Calculated properties

Q: What does r²SCAN+rVV10 give for CsCrP₂SeS₆ [#5]?
A: The formation energy from the elements is -0.72 eV atom⁻¹.

Task: estimate the DFT-r2SCAN result for CaPt6CuB2 [P6/mmm].
Answer: formation energy from the elements -0.53 eV atom⁻¹

Q: What does DFT-r2SCAN give for BiBO₃ [#167]?
A: The formation energy from the elements is -1.97 eV atom⁻¹.

Task: estimate the DFT-r2SCAN result for Y₃Ge₇ [#65].
Answer: formation energy from the elements -0.53 eV atom⁻¹

Q: What does DFT-r2SCAN give for MnZn6 [R-3m]?
A: The formation energy from the elements is -0.04 eV atom⁻¹.

Task: estimate the r²SCAN+rVV10 result for AuO [P21/c].
Answer: formation energy from the elements -0.07 eV atom⁻¹

Q: What does r²SCAN+rVV10 give for LaAgBi2 [P4/nmm]?
A: The formation energy from the elements is -0.70 eV atom⁻¹.

Task: estimate the r²SCAN+rVV10 result for BaMgBiI [#166].
Answer: formation energy from the elements -1.24 eV atom⁻¹

Task: estimate the r²SCAN+rVV10 result for Sr2LaInO [P4/mmm].
Answer: formation energy from the elements -1.53 eV atom⁻¹

Q: What does r²SCAN+U give for MgFe₄(PO₄)₄ [#6]?
A: The formation energy from the elements is -2.27 eV atom⁻¹.

Task: estimate the DFT-r2SCAN result for BeSe [#136].
Answer: formation energy from the elements -0.88 eV atom⁻¹

Q: What does DFT-r2SCAN give for KMo3S3 [P63/m]?
A: The formation energy from the elements is -0.95 eV atom⁻¹.

Task: estimate the r²SCAN+rVV10 result for La₃ZnGaSe₇ [#173].
Answer: formation energy from the elements -1.77 eV atom⁻¹

Q: What does DFT-r2SCAN give for Y₃Mg₃IrPd₂ [#189]?
A: The formation energy from the elements is -0.69 eV atom⁻¹.

Task: estimate the DFT-r2SCAN result for Pd₃PtCu₃ [#148].
Answer: formation energy from the elements -0.10 eV atom⁻¹

Task: estimate the r²SCAN+U result for ZnCrSnF₆ [#9].
Answer: formation energy from the elements -2.52 eV atom⁻¹